Simulation summary

At the WC level, substitutional Cd on the Zn site (Cd_Zn) in Zn₂Ag₅Ca₂ [P4/mmm] (on 1 of 8 sublattice sites) shows a DOS near EF (about ±0.4 eV) of 0.385 states/eV per atom. At the r²SCAN+D3(BJ) level, substitutional As on the Se site (As_Se) (site 1 of 5) in Mo₂Nb₂S₃Se₅ [Cm] (on 1 of 15 sublattice sites) shows a DOS near EF (about ±0.4 eV) of 0.428 states/eV per atom. At the HSE12s level, a neutral Ta vacancy (V_Ta) (site 2 of 2) in ordered Ta₂.₅Nb₀.₅Rh [P-4m2] (32-site supercell) shows a DOS near EF (about ±0.4 eV) of 0.556 states/eV per atom. At the vdW-DF3-opt2 level, Zr3Nb4N7 [Cm] shows a DOS near EF (about ±0.4 eV) of 0.305 states/eV per atom. According to HSE06, substitutional As on the N site (As_N) in SnTi₄SiN₂ [P-6m2] (on 1 of 8 sublattice sites) has a DOS near EF (about ±0.4 eV) of 0.455 states/eV per atom. At the HSE06 level, Bi substituting for Sn (site 2 of 4) in SnGe2 [Pmm2] (1 in 8) shows a DOS near EF (about ±0.4 eV) of 0.176 states/eV per atom. At the r2SCAN level, substitutional Mg on the Ti site (Mg_Ti) in WNb₄TiC₄ [P-1] (on 1 of 4 sublattice sites) shows a DOS near EF (about ±0.4 eV) of 0.354 states/eV per atom. According to HSE06, substitutional Tl on the In site (Tl_In) (3-fold site) in In₂AgBa₂ [C2/m] (on 1 of 12 sublattice sites) has a DOS near EF (about ±0.4 eV) of 0.469 states/eV per atom. At the v2-sregTM level, substitutional Mo on the vanadium site (Mo_V) in VZr₂CN₂ [P3m1] (on 1 of 4 sublattice sites) shows a DOS near EF (about ±0.4 eV) of 0.431 states/eV per atom. At the HSE06 level, a neutral In vacancy (4-fold site) in ScPd2In7 [I4/mmm] (30-atom cell) shows a DOS near EF (about ±0.4 eV) of 0.327 states/eV per atom. At the PBEsol level, Bi₄U₃ [I-43d] shows a DOS near EF (about ±0.4 eV) of 2.777 states/eV per atom, a DOS spin polarization near EF of 81.63 % and a largest on-site spin moment of 2.003 Bohr magnetons. Experimentally, it has an ordered moment of 2.31 μB (Th3P4 type, for U, U5-6 sites, net moment along [001]). According to r2SCAN, substitutional Sn on the vanadium site (Sn_V) in W₃V₂N₅ [P-6m2] (on 1 of 8 sublattice sites) (remark: doubtful: the cells may differ in a second way, such as a distortion that only some of them made, so their differences needn't come from the stated change) has a DOS near EF (about ±0.4 eV) of 0.390 states/eV per atom. At the rev-vdW-DF2 level, antiperovskite Co₃MgC [Pm-3m] shows a DOS near EF (about ±0.4 eV) of 0.908 states/eV per atom, a DOS spin polarization near EF of -26.23 % and a largest on-site spin moment of 0.379 Bohr magnetons. At the BLYP level, a neutral La-on-Sc antisite defect (La_Sc) in Sc₂La₂Ge₂N [I4/mmm] (35-site supercell) shows a DOS near EF (about ±0.4 eV) of 0.651 states/eV per atom. At the PBEsol level, a neutral B interstitial in In3Sn [P4/mmm] (32-atom cell) shows a DOS near EF (about ±0.4 eV) of 0.464 states/eV per atom. At the r2SCAN level, a neutral Ga vacancy (V_Ga) (next to 6 Ga, 4 Pt and 4 Ru) in Ga₃PtRu₂ [P4/mmm] (24-site supercell) shows a DOS near EF (about ±0.4 eV) of 0.631 states/eV per atom. At the r2SCAN level, Sn₃In₅Au₃Cu [Cm] shows a DOS near EF (about ±0.4 eV) of 0.318 states/eV per atom and a mixing enthalpy with respect to I-42m Au₄In₅Sn₃ and I-42m Cu₄In₅Sn₃ of 3.929 meV/atom. At the r²SCAN+SOC level, substitutional W on the Ti site (W_Ti) (site 2 of 2) in SnTi₄C₂P [P-6m2] (on 1 of 16 sublattice sites) shows a DOS near EF (about ±0.4 eV) of 0.362 states/eV per atom. At the WC level, substitutional Au on the Al site (Au_Al) in A15 AlNb₃ (on 1 of 8 sublattice sites) shows a DOS near EF (about ±0.4 eV) of 1.205 states/eV per atom. At the PBEsol level, Ti8In19Hg [Cmmm] (remark: doubtful: the average over energy may be far from the value at the Fermi level itself, and can even change the other way) shows a DOS near EF (about ±0.4 eV) of 0.699 states/eV per atom. According to TM, MoVS2Se2 [Pm] has a DOS near EF (about ±0.4 eV) of 0.216 states/eV per atom, a DOS spin polarization near EF of -15.17 % and a largest on-site spin moment of 0.873 Bohr magnetons. At the MS-PBEl level, substitutional Pt on the Ni site (Pt_Ni) in Ni₂CaO₅ [Pmmn] (on 1 of 8 sublattice sites) shows a DOS near EF (about ±0.4 eV) of 0.222 states/eV per atom, a DOS spin polarization near EF of 36.23 %, a net spin magnetization integrated over the cell of 6.061 Bohr magnetons and a largest on-site spin moment of 0.858 Bohr magnetons. According to SOGGA, a neutral Fe vacancy (V_Fe) (site 3 of 4) in CoFe₁₅ [Pm-3m] (32-site supercell) has a DOS near EF (about ±0.4 eV) of 0.976 states/eV per atom, a DOS spin polarization near EF of 22.90 %, a net spin magnetization integrated over the cell of 67.4 Bohr magnetons and a largest on-site spin moment of 2.357 Bohr magnetons. At the HSE06 level, Pd substituting for Ta in rock-salt TaC [Fm-3m] (1 in 16) shows a DOS near EF (about ±0.4 eV) of 0.298 states/eV per atom.